Calculated properties

a 3-atom Sb cluster on bare monoclinic HfO2(-111), unreacted with the surface by DFT (PBEsol) (remark: the same calculation in r2SCAN+rVV10 missed its lab check; the heaped form may be barely stable, or a saddle) => energy of the heaped or upright form less the flat-lying form 0.98 eV
Co5 cluster on Cu(100), unreacted with the surface by RPBE (remark: the same calculation in r2SCAN+rVV10 missed its lab check) => energy of the heaped or upright form less the flat-lying form -0.32 eV
5-atom Au nanocluster on the hydroxylated α-Al$_2$O$_3$(0001) surface carrying 15.3 bridging OH per nm², unreacted with the surface by r²SCAN+rVV10 (remark: this method missed its lab check; a larger cell may hold a lower, longer shape; the flat form isn't level) => energy of the heaped or upright form less the flat-lying form -0.47 eV
Al5 cluster on Ir(111), unreacted with the surface by r²SCAN+rVV10 (remark: this method missed its lab check; a larger cell may hold a lower, longer shape) => energy of the heaped or upright form less the flat-lying form 1.68 eV
Au_5 cluster on the clean MgO(100) surface, unreacted with the surface by r²SCAN+rVV10 (remark: this method missed its lab check; the program warned about an electronic state; the flat form isn't level) => energy of the heaped or upright form less the flat-lying form -0.21 eV
supported Pd cluster of 4 atoms on α-SiO$_2$(101) (cristobalite) with 4.9 single SiOH/nm², unreacted with the surface by rev-vdW-DF2 (remark: the same calculation in r2SCAN+rVV10 missed its lab check; may include a change of the surface itself; the flat form isn't level) => energy of the heaped or upright form less the flat-lying form -1.57 eV
Ag_6 cluster on the clean Ta-terminated θ-TaN(0001) surface, unreacted with the surface by DFT (PBEsol) (remark: the same calculation in r2SCAN+rVV10 missed its lab check) => energy of the heaped or upright form less the flat-lying form 1.02 eV
rhodium cluster (n = 5) on a bare alpha-phase MoO$_3$(010) substrate, unreacted with the surface by rev-vdW-DF2 (remark: the same calculation in r2SCAN+rVV10 missed its lab check; an atom lies within the surface) => energy of the heaped or upright form less the flat-lying form -0.32 eV
2-atom Ag cluster on clean Ge(100), p(2×2) asymmetric-dimer reconstruction, unreacted with the surface by r²SCAN+rVV10 (remark: this method missed its lab check; an atom lies within the surface) => energy of the heaped or upright form less the flat-lying form 0.69 eV
a 4-atom Ti cluster on bare ZrN(100), unreacted with the surface by RPBE (remark: the same calculation in r2SCAN+rVV10 missed its lab check; the program warned about an electronic state; its magnetic state differs between methods) => energy of the heaped or upright form less the flat-lying form 2.01 eV
Au4 cluster on Rh(111), unreacted with the surface by DFT (PBEsol) (remark: the same calculation in r2SCAN+rVV10 missed its lab check; a larger cell may hold a lower, longer shape) => energy of the heaped or upright form less the flat-lying form 0.59 eV
adsorbed tantalum cluster of 4 atoms on single-layer WSe$_2$, unreacted with the surface by r²SCAN+rVV10 (remark: this method missed its lab check) => energy of the heaped or upright form less the flat-lying form -0.95 eV
Sb6 cluster on Mo(110), unreacted with the surface by DFT (PBEsol) (remark: the same calculation in r2SCAN+rVV10 missed its lab check) => energy of the heaped or upright form less the flat-lying form 4.19 eV
Al_4 cluster on Ru(0001) with a 1/4 ML (2×2) O overlayer in hcp hollow sites, unreacted with the surface by RPBE (remark: the same calculation in r2SCAN+rVV10 missed its lab check; a larger cell may hold a lower, longer shape; rests on an intact structure that is metastable against reacting with the surface) => energy of the heaped or upright form less the flat-lying form 0.69 eV
4-atom magnesium nucleus on the graphene surface, unreacted with the surface by DFT (PBEsol) (remark: the same calculation in r2SCAN+rVV10 missed its lab check; a larger cell may hold a lower, longer shape) => energy of the heaped or upright form less the flat-lying form -0.36 eV
4-atom Al cluster on bare W-terminated WC(0001), unreacted with the surface by RPBE (remark: the same calculation in r2SCAN+rVV10 missed its lab check; a larger cell may hold a lower, longer shape) => energy of the heaped or upright form less the flat-lying form 1.33 eV
6-atom Mo cluster on bare Ti-terminated TiN(111), unreacted with the surface by r²SCAN+rVV10 (remark: this method missed its lab check; a larger cell may hold a lower, longer shape; the slab's magnetism may be an artefact) => energy of the heaped or upright form less the flat-lying form 0.98 eV
a 2-atom Ir cluster on monolayer WS2, unreacted with the surface by r²SCAN+rVV10 (remark: this method missed its lab check; rests on an intact structure that is metastable against reacting with the surface; the flat form isn't level) => energy of the heaped or upright form less the flat-lying form -0.10 eV
a 2-atom Rh cluster on bare β-Mo2N(001), unreacted with the surface by RPBE (remark: the same calculation in r2SCAN+rVV10 missed its lab check; rests on an intact structure that is metastable against reacting with the surface) => energy of the heaped or upright form less the flat-lying form 1.71 eV
adsorbed ruthenium cluster of 4 atoms on single-layer MoSe$_2$, unreacted with the surface by DFT (PBEsol) (remark: the same calculation in r2SCAN+rVV10 missed its lab check; the flat form isn't level) => energy of the heaped or upright form less the flat-lying form -1.06 eV
Cu_4 cluster on the clean GaN(10$\bar{1}$0) surface, unreacted with the surface by rev-vdW-DF2 (remark: the same calculation in r2SCAN+rVV10 missed its lab check; the flat form isn't level) => energy of the heaped or upright form less the flat-lying form 0.40 eV
2-atom Mo cluster on β-Si$_3$N$_4$(10$\bar{1}$0) with 4.5 NH$_2$ and 4.5 NH per nm², unreacted with the surface by r²SCAN+rVV10 (remark: this method missed its lab check; may include a change of the surface itself; the flat form isn't level) => energy of the heaped or upright form less the flat-lying form -0.08 eV
Ag3 cluster on W(110), unreacted with the surface by DFT (PBEsol) (remark: the same calculation in r2SCAN+rVV10 missed its lab check; the heaped form may be barely stable, or a saddle) => energy of the heaped or upright form less the flat-lying form 1.37 eV
a 4-atom Sb cluster on Ta(110), unreacted with the surface by RPBE (remark: the same calculation in r2SCAN+rVV10 missed its lab check; a much lower form may have been missed) => energy of the heaped or upright form less the flat-lying form 4.11 eV